{"formula": "Sr2ZnCd3Pb2Si2", "sg": "C2", "xc": "HISS", "DOS near EF (about ±0.2 eV) [states/eV per atom]": 0.323}
{"formula": "BiInO3", "sg": "Cm", "xc": "HSE06", "formation enthalpy [eV/atom]": -1.31}
{"formula": "In2GaN2As", "sg": "P3m1", "xc": "TM", "DOS near EF (about ±0.2 eV) [states/eV per atom]": 0.194}
{"formula": "Co2NiSn2", "sg": "R3m", "xc": "PBEsol", "formation enthalpy [eV/atom]": 0.11}
{"formula": "Mg2ZrRh4Ge", "sg": "P4/mmm", "xc": "LDA", "calculated VBM–CBM gap [eV]": 0.00}
{"formula": "TlInS", "sg": "Cmcm", "case": "-0.8% isotropic strain within the (001) plane", "xc": "PBEsol", "lowest zone-center optical phonon frequency (negative if imaginary) [cm-1]": 32.18}
{"formula": "SrZn3Al4", "sg": "P4/mmm", "xc": "r2SCAN", "mass density [g/cm3]": 4.240, "average nearest-neighbor distance [Å]": 2.653, "unit cell dimension a [Å]": 4.283, "c [Å]": 8.364, "⟨d⟩ from the Sr site to its 16 NNs [Å]": 3.372}
{"formula": "Mg2CdZn2S5", "sg": "R3m", "xc": "PET-OMat-S (machine-learned potential)", "lowest zone-center optical phonon frequency (negative if imaginary) [cm-1]": 33.16}
{"formula": "RuCu2", "sg": "Cmcm", "xc": "r2SCAN-L", "calculated VBM–CBM gap [eV]": 0.00}
{"formula": "Ti3NbSi2", "sg": "Cmmm", "xc": "PBEsol", "average volume per atom [Å^3/atom]": 15.1}
{"formula": "Ni3V2O8", "sg": "P-1", "xc": "CHGNet 0.3.0 (machine-learned potential)", "B0 [GPa]": 43, "experiment": "Ni3V2O8 (orthorhombic kagome staircase): bulk modulus = 139 GPa (powder, 298 K, third-order Birch-Murnaghan fit, hydrostatic data to 7.6 GPa, high-pressure XRD)"}
{"formula": "Pb2ZnO2Cl2", "sg": "C2/m", "xc": "BEEF-vdW", "average volume per atom [Å^3/atom]": 21.7}